{"formula": "antiperovskite La3InO", "sg": "Pm-3m", "case": "(111) surface, ending in half a plane of O over La3In", "xc": "r2SCAN+rVV10", "surface formation energy [J m-2]": 1.18}
{"formula": "LaRh2SiZn", "sg": "P4/nmm, #129", "case": "(100)-oriented surface, LaRh2SiZn termination above LaRh2SiZn", "xc": "r2SCAN", "surface formation energy [J m-2]": 1.50}
{"formula": "Ge2Ni3Sr", "sg": "P63/mmc, #194", "case": "(10-11)-oriented surface, a half-occupied layer of Ni termination above Ge", "xc": "r2SCAN", "surface formation energy [J m-2]": 1.51}
{"formula": "GeSc6Te5", "sg": "C2/m, #12", "case": "(131)-oriented surface, Sc termination above Sc4GeTe5", "xc": "r2SCAN", "surface formation energy [J m-2]": 0.48}
{"formula": "B6Nb2Ta", "sg": "P6/mmm, #191", "case": "(10-13)-oriented surface, 3 B termination above TaNb2", "xc": "r2SCAN", "surface formation energy [J m-2]": 1.78}
{"formula": "Cu(BF4)2", "sg": "C2/m", "case": "(110) surface, ending in F over F and B", "xc": "r2SCAN+rVV10", "surface formation energy [J m-2]": 0.11}
{"formula": "Ga2La2Te", "sg": "R-3m, #166", "case": "(01-15)-oriented surface, Ga termination above La", "xc": "r2SCAN+rVV10", "surface formation energy [J m-2]": 0.92}
{"formula": "Li6Nb2O7", "sg": "P-1, #2", "case": "(212)-oriented surface, Li termination above LiNbO", "xc": "r2SCAN", "surface formation energy [J m-2]": 0.87}
{"formula": "Li2MgBr4", "sg": "Cmmm", "case": "(110) surface, ending in half a plane of Li over 2 Br", "xc": "r2SCAN", "surface formation energy [J m-2]": 0.18}
{"formula": "Ge5Rh3Y2", "sg": "Ibam, #72", "case": "(010)-oriented surface, Ge termination above Rh", "xc": "r2SCAN", "surface formation energy [J m-2]": 1.22}
{"formula": "CuGa2S4", "sg": "P-42m", "case": "(100) surface, ending in half a plane of Ga over 2 S", "xc": "r2SCAN", "surface formation energy [J m-2]": 0.45}
{"formula": "NbIr3", "sg": "Pm-3m", "case": "(110) surface, ending in half a plane of Ir over NbIr", "xc": "r2SCAN", "surface formation energy [J m-2]": 3.32}